Computed values

## MgZnO2 (Cm), +1.5% biaxial strain in the (001) plane
HSE06@PBE results
calculated band-gap energy: 3.6 eV
lab value: Mg0.5Zn0.5O (alloy): band gap 4.5 eV (film)

## Co-Ni-Fe compound CoNi2Fe2 (I4/mmm)
DFT (PBE) results
orientation-averaged ρλ product: 9.810 10⁻¹⁶ Ω m²
basal-plane ρλ: 9.222 10⁻¹⁶ Ω m²
c-axis resistivity scaling figure of merit (ρ0λ): 11.25 10⁻¹⁶ Ω m²